NbZn (space group Pm-3m, #221) was studied in DFT-r2SCAN, where its magnetic moment per atom equals 0.00 μB/atom. Within r²SCAN+rVV10, Pb3HS3Br (space group Cm) is found to have a magnetic moment per atom of 0.00 μB/atom. CsI·2H2O (space group P4mm, #99) was studied in r²SCAN+rVV10, where its magnetic moment per atom equals 0.00 μB/atom. Fe2WTe4 (space group I-42m, #121) was studied in DFT-r2SCAN, where its magnetic moment per atom equals 0.00 μB/atom. Within DFT-r2SCAN, GdCoP (space group I4_1md, #109) is found to have a magnetic moment per atom of 2.09 μB/atom. Within DFT-r2SCAN, CsFeSiO4 (space group F-43m, #216) is found to have a magnetic moment per atom of 0.00 μB/atom. Within DFT-r2SCAN, LiBeAs (space group P6_3mc, #186) is found to have a magnetic moment per atom of 0.00 μB/atom. Within r²SCAN+rVV10, LuBi2U3Te3 (space group P6_3/mcm, #193) is found to have a magnetic moment per atom of 1.07 μB/atom. Hf4Os3Si (space group Im-3m) was studied in DFT-r2SCAN, where its magnetic moment per atom equals 0.00 μB/atom. Li2AlCrO4 (space group R-3m) was studied in r²SCAN+U, where its magnetic moment per atom equals 0.00 μB/atom. Within DFT-r2SCAN, Cs2CrTiCl6 (space group C2/m, #12) (remark: the magnetic order is undecided) is found to have a magnetic moment per atom of 0.00 μB/atom. PbBe4O5 (space group P-42_1m, #113) was studied in r²SCAN+rVV10, where its magnetic moment per atom equals 0.00 μB/atom.